DFT results

monolayer WS2 on a polar monolayer of α-In2Se3-type Ga2S3, 2×2 on √3×√3 cells, rotated by 30°, the polar layer strained to fit, the polar layer's dipole away from WS2, which lies on its sixfold side
functional: HSE06 on r²SCAN+rVV10 geometries
remark: not checked against measurements
theoretical electronic band gap: 1.13 eV

wz-AlN:Mg,Si with 8.33% Mg and 8.33% Si as percentages of all cation sites, (0001) film, ε_xx = ε_yy = +2%, single SQS cell (Al40Mg4Si4N48)
functional: HSE06 on r²SCAN+rVV10 geometries
remark: this method missed its lab check
theoretical electronic band gap (counting any defect levels): 4.61 eV

Ce-doped t-Hf0.5Zr0.5O2 (P42/nmc, 6.25% Ce on cation sites), -2% biaxial strain relative to the polar phase's (111) plane, lowest-energy orientation for this phase, one Hf15Zr15Ce2O64 SQS cell
functional: HSE06 on r²SCAN+rVV10 geometries
remark: not checked against measurements; the tetragonal cell is distorted, and is tetragonal only on average
theoretical electronic band gap (counting any defect levels): 4.05 eV

polar orthorhombic (Pca21) ZrO2 with Al on 3.12% of the cation sites, Sc on 3.12% of the cation sites and compensating vacancies on 1.56% of the O sites, stress-free, one quasi-random Zr30AlScO63 cell, lowest unconstrained path found for polarization reversal in 32 formula units
functional: HSE06 on r²SCAN+rVV10 geometries
theoretical electronic band gap (at the transition state): 5.15 eV

anatase cell of 8 TiO2 units with 1 Y and 1 V occupying Ti positions, most stable of the configurations tested, unstressed, monoclinic Cm
functional: DD-PBE0 on r²SCAN+rVV10 geometries
remark: not checked against measurements; functionals give different space groups
theoretical electronic band gap: 3.23 eV

antipolar Pbca-ZrO2 with 6.25% of the host cations replaced by gadolinium and 1.56% of the oxygen sites left vacant to compensate, +1% biaxial strain relative to the polar phase's (111) plane, lowest-energy orientation for this phase, one Zr30Gd2O63 SQS cell
functional: DFT (PBEsol)
remark: not checked against measurements; 4f levels left out
theoretical electronic band gap (counting any defect levels): 3.50 eV

polar orthorhombic (Pca2_1) ZrO2, Al on 6.25% of cation sites, Gd on 6.25% of cation sites, compensating O vacancies on 3.12% of O sites, cell and ions relaxed to zero stress, single Zr28Al2Gd2O62 SQS cell
functional: HSE06 on r²SCAN+rVV10 geometries
remark: not checked against measurements; a more distorted form of the stress-free polar phase is lower; 4f levels left out
theoretical electronic band gap (counting any defect levels): 4.90 eV

B3-type GaN with Gd at 25% cation-site occupancy, cell and ions relaxed to zero stress, single Ga36Gd12N48 SQS cell
functional: DFT (LDA)
remark: the same calculation in HSE06 missed its lab check; 4f levels left out
theoretical electronic band gap (counting any defect levels): 1.73 eV